K2PbSeTe(010) slab in No. 11, 6.8 Å film by r2SCAN => specific surface energy 0.25 J/m^2
cooperite (platinum(II) sulfide), substitutional Mg impurity at the Pt site, 25% Mg by HSE06 => calculated largest E_g near the Fermi energy 1.398 eV, calculated energy gap between occupied and unoccupied states 1.398 eV [measured: undoped PtS (tetragonal, B17, P42/mmc): optical gap 0.8 eV (polycrystal)]
K2CuBr3 in No. 62, substitutional Se impurity at the Br site (site 1 of 3), 1 in 24 by LDA (remark: doubtful: it includes the strain energy of another functional's geometry) => ΔE_sub 2.70 eV
PdNi4Cu4(110) slab in No. 139, 10.7 Å film by HISS => magnetic moment 0.44 μB/atom
Li6AsPS2Se6 in No. 8 by PET-OMAD-S (machine-learned potential) => E_f -0.76 eV/atom
CrIr2Rh in No. 119 by PBEsol+DMFT => calculated electronic band gap 0.00 eV
B11 TiAg in P4/nmm, K substituting for Ti, 1 in 16 by MS1 (remark: doubtful: it includes the strain energy of another functional's geometry) => ΔE_sub 5.19 eV
Cs3RbNa2As2(11-20) slab in No. 156, 10.8 Å film by HSE06 => conduction band minimum below the vacuum level 1.99 eV